Calculated properties

DFT (r2SCAN) run on NaAlSeS (space group No. 15) finished: volume = 23.1 Å³/atom